DFT results

PBEsol run on tetragonal Mn2PdNi(110) surface in #123, 8.1-Å-thick slab finished: net magnetic moment = 2.18 μB per atom
PBEsol run on tetragonal Fe2B(101) surface in #140, 6.4-Å-thick slab finished: net magnetic moment = 1.34 μB per atom
PBE run on FeB-type MnB finished: net magnetic moment = 0.92 μB per atom [measured: saturation moment per atom = 0.96 μB (0 K)]
PBEsol run on orthorhombic Fe2CoNi in #63 finished: net magnetic moment = 1.96 μB per atom
PBE run on D03 Mg3Pr (remark: not the ground state) finished: net magnetic moment = 0.61 μB per atom
LDA run on MnSSe in P2/m, sheet, 1 layer finished: net magnetic moment = 0.88 μB per atom
PBEsol run on tetragonal YMnAl(100) surface in #129, 10.5-Å-thick slab finished: net magnetic moment = 0.84 μB per atom
PBE run on tetragonal MnAu2(001) surface in #139, 8.7-Å-thick slab finished: net magnetic moment = 1.47 μB per atom